Calculated properties

[PET-OMat-S (machine-learned potential)] CsNa₂LaCl₆ in No. 146: bulk modulus = 13 GPa
[PET-OMat-S (machine-learned potential)] CsCd₄P₃ in No. 123: bulk modulus = 27 GPa